Simulation summary

HSE06 run on ordered NiZr0.5Ti0.5 (C2/m) finished: theoretical band gap = 0.00 eV
MEAM (force field) run on Fe7Ni2 (P-3m1) finished: elastic stiffness constant C44 = 58.58 GPa, isotropic Poisson ratio (VRH) = 0.327, polycrystalline longitudinal sound velocity = 5.727 km/s, transverse sound velocity v_t of the polycrystalline aggregate = 2.905 km/s, Debye temperature from elastic constants = 427.3 K
r2SCAN run on PbMgSe2 (R-3m), ordered P-1 structure with 50% unlike-atom pairs finished: energy relative to the C2/m ordering = -22.65 meV atom⁻¹
r2SCAN run on Mg2ZnHgSe4 (Cm), -2% uniaxial strain along [100] finished: total energy per atom referenced to zero strain = 2.240 meV atom⁻¹, axial stress under uniaxial loading (tensile positive) = -1.330 GPa
r2SCAN run on MgCd2SnO4 (Imm2) finished: lattice parameter a = 5.705 Å, length of lattice vector b = 5.861 Å, c lattice constant = 8.158 Å, crystallographic density D_x = 5.258 g/cm³, mean nearest-neighbour distance = 2.084 Å, shortest Mg–X distance (X in the first shell) = 2.006 Å
r2SCAN run on CClN (Pmmn) (remark: doubtful) finished: effective mass of electrons = 1.00 m₀
r2SCAN run on Cr4Co2CAs (P-3m1), on the lattice of Cr4Zn2CAs finished: mean density of states in a window of roughly ±0.2 eV centred on E_F = 0.961 states/eV per atom, spin polarisation near the Fermi level = 31.79 %, largest local magnetic moment (spin contribution) = 3.042 Bohr magnetons
r2SCAN run on MgMn2Cl6 (C2/m) (remark: not the ground state; doubtful: it includes the strain energy of another functional's geometry) finished: formation enthalpy = -1.81 eV per atom
r2SCAN run on TaWIrNi5 (Amm2) finished: average volume per atom = 12.4 Å³ per atom
r2SCAN run on CuAgP2O4 (P1) finished: average volume per atom = 14.8 Å³ per atom
HSE06 run on UPd2Si2 (I4/mmm), +3.6% equibiaxial strain in (001), other strain components zero finished: net magnetization = 0.00 μ_B/atom
CHGNet 0.3.0 (machine-learned potential) run on SiC2N4 (Pn-3m), +2% biaxial strain in the (001) plane finished: average volume per atom = 21.4 Å³ per atom
r2SCAN run on Ca2H3Br (P-3m1), -0.8% [0001] uniaxial strain finished: total energy per atom referenced to zero strain = 0.305 meV atom⁻¹, axial stress under uniaxial loading (tensile positive) = -0.676 GPa
PBEsol run on Mn2Pd5Co (P3m1) finished: mean density of states in a window of roughly ±0.2 eV centred on E_F = 1.150 states/eV per atom, spin polarisation near the Fermi level = 0.87 %, largest local magnetic moment (spin contribution) = 3.678 Bohr magnetons
PET-OMat-S (machine-learned potential) run on AlTeS (P2_1/c), +4.5% [010]/[001] shear strain finished: total energy per atom referenced to zero strain = 10.14 meV atom⁻¹, shearing stress = 2.993 GPa
HSE06 run on Mn4Si7 (P-4c2), +0.8% uniaxial strain along [001] finished: theoretical band gap = 1.46 eV; vs experimental value: unstrained Mn4Si7 (P-4c2): band gap 0.6 eV (from intrinsic conduction above 500 C, compositions MnSi1.73 to MnSi1.75)